{"formula": "unsupported (110) nanosheet of 5 cation layers taken from cubic rock-salt GaN (Fm-3m)", "case": "bare surfaces", "xc": "PBEsol on r²SCAN+rVV10 geometries", "remark": "not checked against measurements", "energy of the crystal that it was cut from relative to the bulk wurtzite (P63mc) phase [meV per cation]": 873.2}